Calculated properties

unsupported (101) nanosheet comprising 4 cationic layers of orthorhombic Pca21-ZrO<sub>2</sub>, P ∥ c, 1×2 cell, 1 O²⁻ moved (P− face → P+ face) per 74 Å² | r²SCAN+rVV10 (remark: not checked against measurements; it may have no barrier to the lower form; only metastable) | surface energy (mean of both faces) 1.9 J/m² | energy relative to the bulk monoclinic (P21/c) phase 1142.4 meV per cation | energy change from the bare film (per pair of charges put on the faces, negative if favorable) -0.506 eV | energy above the lowest structure found for this film 53 meV per cation | vacuum level at the polarization's positive face minus that at its negative face -0.03 eV | change in ionisation energy from the bare film (from the bulk band edge, mean of both faces) 0.53 eV
Mg<sub>3</sub>Pd (P6<sub>3</sub>cm, hexagonal), relaxed using the r2SCAN functional | HSE06 + Boltzmann transport with a constant mean free path (remark: not checked against measurements) | transverse orbital magnetoresistance Δρ/ρ (averaged over three axes, with field times mean free path at 100 T nm) 11 % | transverse orbital magnetoresistance Δρ/ρ (averaged over three axes, with field times mean free path at 1000 T nm) 170 % | longitudinal orbital magnetoresistance Δρ/ρ (averaged over three axes, with field times mean free path at 100 T nm) 5.5 % | longitudinal orbital magnetoresistance Δρ/ρ (averaged over three axes, with field times mean free path at 1000 T nm) 50 %
unpassivated germanium (100) in the p(2×2) tilted-dimer structure, Xe atom (no bond to the surface) of reacted XeF2 (split into Xe (with no bond to the surface) and 2 × F (on Ge)), coverage = 0.78/nm2 | r²SCAN+rVV10 (remark: other products may be lower) | height above the adsorbate-free surface's top heavy atom 2.3 Å
the reaction Ir(acac)2* + O* → Ir(CH3C(O)CC(CH3)O)(acac)* + OH* on Ir(211), acac: acetylacetonate | rev-vdW-DF2 (remark: the barrier may be too low, as DFT didn't follow the whole path; the barrier may be far too high, as the path may not begin at the reactant's lowest pose) | C-H distance in the transition state (breaking bond) 1.54 Å | H-O distance in the transition state (forming bond) 1.09 Å | magnitude of the transition state's imaginary frequency (rigid slab) 507 cm-1 | net Bader charge on the adsorbate in the transition state -0.40 e | zero-point correction to the forward barrier -0.04 eV
elementary step BH<sub>2</sub>OC(CH<sub>3</sub>)(CHC(CH<sub>3</sub>)(O))(ads) → acac(ads) + BH<sub>2</sub>(ads) on the Co(0001) surface, acac: acetylacetonate | optB88-vdW//rev-vdW-DF2 (remark: not checked against measurements) | reaction energy (each species adsorbed separately) 0.33 eV
α-cristobalite SiO<sub>2</sub>(101) slab with single (Q3) silanols at a coverage of 4.9 nm⁻², Si atom (bonded to 2 F, and to O of the surface) of intact adsorbed SiF2, coverage = 0.61/nm2 | r²SCAN ΔSCF on r²SCAN+rVV10 geometries (remark: not checked against measurements; at best metastable, as a reacted form is lower) | core-level Si 2p3/2 binding-energy shift (relative to Si bonded to 2 F in gaseous SiF2) -1.76 eV | initial-state part of the Si 2p3/2 shift (relative to Si bonded to 2 F in gaseous SiF2) -0.50 eV | final-state (screening) part of the Si 2p3/2 shift (relative to Si bonded to 2 F in gaseous SiF2) -1.26 eV
interstitial H in amorphous Ga-Zn oxide (Ga:Zn = 5:1), charge -1, with H bonded to Ga at 1.66 Å, Ga at 1.87 Å, and 2.24 Å from the nearest O | r2SCAN (remark: a learned potential made the glass; this method's wavenumbers just missed their lab check) | highest harmonic wavenumber of H 1666 cm-1 | Bader charge of H -0.48 e
zinc-blende GaP (F-43m), Ge on Ga's site, charge +1 | PBEsol | distance from Ge to P (the 4 nearest P) 2.36 Å | stretching force constant between Ge and P (the 4 nearest P) 6.8 eV/Å²
polar orthorhombic (Pca21) Hf0.5Zr0.5O2 with Gd on 6.25% of the cation sites, Ge on 3.12% of the cation sites and compensating vacancies on 1.56% of the O sites, stress-free, one quasi-random Zr15Hf14Gd2GeO63 cell, uniform polarization reversal through the tetragonal structure | r²SCAN+rVV10 | mean travel of the anions relative to the cations 0.491 Å | effective charge of an anion over its travel -1.97 e
gaseous InMeF(dmp), name: (3-dimethylaminopropyl)fluoro(methyl)indium | B2GP-PLYP-D3(BJ)//ωB97X-D3(BJ) (remark: not checked against measurements) | vertical ionization energy 8.68 eV | adiabatic ionization energy 7.65 eV
gas-phase reaction TiCl3(acac) → TiCl3 + acac, acac: acetylacetonato | a collision-limit estimate on ωB97M-V//PBE0-D3(BJ) (remark: not checked against measurements; unsure, as CCSD(T) disagrees) | log10 of an upper bound on the high-pressure rate constant in s⁻¹ (200 °C) -17.5 | log10 of an upper bound on the high-pressure rate constant in s⁻¹ (300 °C) -10.9 | log10 of an upper bound on the high-pressure rate constant in s⁻¹ (400 °C) -6.2
Mo(110) slab with a single Ti-for-Mo substitution at 4.4 Å depth | r²SCAN+rVV10 on rescaled rev-vdW-DF2 geometries (remark: the same calculation in rev-vdW-DF2 missed its lab check on pure metals) | substitution energy (Ti taken from solid Ti, Mo returned to solid Mo) -0.93 eV
tetragonal polymorph of HfO<sub>2</sub> (P42/nmc) with silicon replacing 6.25% of the host cations, on a (111) polar-phase template at -2% epitaxial strain, in its own energetically favored orientation, one Hf<sub>30</sub>Si<sub>2</sub>O<sub>64</sub> quasirandom configuration | LDA (remark: the same calculation in r2SCAN+rVV10 missed its lab check; the tetragonal cell is distorted, and is tetragonal only on average) | mean static permittivity (at fixed strain) 25.3 | static permittivity normal to the film (at fixed strain, with its fourfold axis at about 55° to the film's normal) 25.5 | lowest principal static permittivity (at fixed strain) 18.2 | middle principal static permittivity (at fixed strain) 26.3 | highest principal static permittivity (at fixed strain) 31.4
the gas-phase dissociation CH2SiH3 → SiH3CH + H, parent molecule: silylmethyl radical | B2GP-PLYP-D3(BJ)//ωB97X-D3(BJ) (remark: not checked against measurements) | bond dissociation energy at 0 K 4.36 eV
TiAl (P4/mmm, tetragonal), 1/6[11-2](111) slip | RPBE on r²SCAN geometries (remark: not checked against measurements) | unstable stacking fault energy (relaxed only along the normal) 317 mJ/m² | fault energy after the whole slip (relaxed only along the normal) 185 mJ/m²
the aqueous equilibrium [SiO2(OH)2]²⁻ + C6H8O7 ⇌ [Si(C6H5O7)(OH)3]²⁻ + H2O, ligand, in any protonation state: citrate | PBE0-D3(BJ)/SMD//B3LYP-D4 with 12 explicit outer waters (remark: not checked against measurements, and ωB97M-V/SMD's mean absolute error on binding constants is 1.8 log units) | log10 of the equilibrium constant at 25 °C 11.9